Crystal  Space group  System  Functional  Remark  Top optical phonon [cm⁻¹]
ScAlN2  P3m1  +0.8% biaxial strain in the (0001) plane  SevenNet-l3i5 (machine-learned potential)  without LO-TO splitting  689